DFT results

| formula | case | functional | remark | final-state contribution to the Zn 2p3/2 core-level shift relative to the substrate peak [eV] |
|---|---|---|---|---|
| hydroxylated w-ZnO(0001) with a bridging OH coverage of 5.6 nm⁻² | surface Zn atom (bonded to 5 O; 1.1 Å below the adsorbate-free surface's top heavy atom) beside intact adsorbed N2H4, θ = 0.92 nm⁻² | r²SCAN ΔSCF on r²SCAN+rVV10 geometries | the slab has an unscreened polarization field; a bond of the surface opens | 0.37 |